Simulation summary

We ran DFT-r2SCAN on Mg₂Au (#62) and found that its N(EF) with SOC is 0.34 per eV per atom.

We ran DFT-r2SCAN on Ni₄IrGa₅ (#123) and found that its bare conduction-electron plasma energy Ep is 5.86 eV, its minimum Drude plasma frequency over polarization directions is 5.57 eV, its energy of the lowest plasmon mode is 18.88 eV, its localised surface plasmon Q factor (−ε1/ε2) for 633 nm light is 0.10, its solar absorptance of an opaque sample is 41 % and its T_lum (film thickness 10 nm) is 36 %.

When C₃₂H₃₇BrO₅ (#1) is calculated with r2SCAN+rVV10, the computed smallest direct gap is 2.97 eV.

When niobium hemicarbide (Nb₂C) (#62) is calculated with DFT-r2SCAN, the average interband ε₂ between 800 and 2500 nm is 40.

When RbLiTeCl₆ (#149) is calculated with r2SCAN shifted to the HSE06 gap with spin–orbit coupling, the static index of refraction (electronic only) is 1.92, the ε∞ is 3.70, the n(589 nm) is 2.03, the optical birefringence (λ → ∞) is 0.022, the Δn at 589 nm is 0.031 and the V-number is 11.

We ran r2SCAN+U shifted to the HSE06 gap on SrCa₇Mn₆Ti₂O₂₄ (#38) and found that its refractive index n along [100] at λ = 589 nm is 2.77, its refractive index along the b axis at 589 nm is 2.68 and its refractive index for 589 nm light polarised parallel to the c-axis is 2.72.

We ran DFT-r2SCAN on FeRh₄Al₅ (#123) and found that its mean net atomic charge of Fe from Bader analysis is -1.99 e, its mean net atomic charge of Rh from Bader analysis is -2.07 e and its mean net atomic charge of Al from Bader analysis is 2.06 e.

We ran DFT-r2SCAN on CaIr₄Si₂ (#136) and found that its ratio of absorption cross-section to particle volume for a small sphere suspended in water at wavelengths of 400 to 700 nm is 11 μm²/μm³ and its ratio of absorption cross-section to particle volume for a small sphere suspended in water at wavelengths of 700 to 1350 nm is 4.6 μm²/μm³.

When C₁₄H₁₅FeNO₂ (#4) is calculated with r2SCAN with spin–orbit coupling, the spin-orbit-induced spin splitting in the valence band is 0.00 meV and the conduction-band spin splitting is 0.00 meV.

When Y₃RhIr₂Al₂Sn (#38) is calculated with DFT-r2SCAN, the average QTAIM atomic volume of Y is 14.7 Å3, the average QTAIM atomic volume of Rh is 28.5 Å3, the average QTAIM atomic volume of Ir is 30.9 Å3, the average QTAIM atomic volume of Al is 10.4 Å3 and the average QTAIM atomic volume of Sn is 22.6 Å3.

We ran DFT-r2SCAN on Ru2GaB2 (I4/mmm) and found that its mean net atomic charge of Ru from Bader analysis is -0.30 e, its mean net atomic charge of Ga from Bader analysis is 0.36 e and its mean net atomic charge of B from Bader analysis is 0.12 e.

We ran DFT-r2SCAN on Sr6MgAg5 (Immm) and found that its imaginary part of the interband dielectric function at 3 eV is 6.3 and its imaginary part of the interband dielectric function at 5 eV is 3.2.

When Gd₃Pt (#62) is calculated with DFT-r2SCAN, the average QTAIM atomic volume of Gd is 26.6 Å3 and the average QTAIM atomic volume of Pt is 35.7 Å3.

When K₂PaI₈ (#12) is calculated with r2SCAN+rVV10, the EF-referenced center of mass of the occupied I 5p partial DOS is -2.57 eV.

We ran DFT-r2SCAN on Ca₃Y₂Mg₄ (#164) and found that its imaginary part of the interband dielectric function at 3 eV is 6.6 and its imaginary part of the interband dielectric function at 5 eV is 3.1.

We ran DFT-r2SCAN on Sr2CaSn9 (P4/mmm) and found that its Sr 4d partial density of states at the Fermi level per eV per Sr atom is 0.17, its Ca 3d partial density of states at the Fermi level per eV per Ca atom is 0.16, its Sn 5s partial density of states at the Fermi level per eV per Sn atom is 0.022 and its Sn 5p partial density of states at the Fermi level per eV per Sn atom is 0.20.